Simulation summary

We ran PBEsol on HSE06 geometries on N on O's site with added H (charge +5; spin moment 1 μB; 1.8 Å into the amorphous In3GaZn2O8 from the interface; nearest its centre are O at 1.7 Å, H at 1.8 Å and N at 1.8 Å) in a stack of amorphous HfO2 on amorphous In3GaZn2O8 (remark: atoms' shifts narrowly missed their lab check; one small model of the interface; includes a wider rearrangement of the stack; atoms move off their sites) and found that its initial-state Zn 2p binding-energy shift caused by the defect (one atom 3.7 Å from the defect's centre) is 0.76 eV, its initial-state Zn 2p binding-energy shift caused by the defect (one atom 4.1 Å from the defect's centre) is 0.81 eV, its initial-state O 1s binding-energy shift caused by the defect (one atom 4.3 Å from the defect's centre) is 0.86 eV, its initial-state In 3d binding-energy shift caused by the defect (one atom 4.4 Å from the defect's centre) is 0.54 eV and its initial-state O 1s binding-energy shift caused by the defect (one atom 4.5 Å from the defect's centre) is 0.54 eV.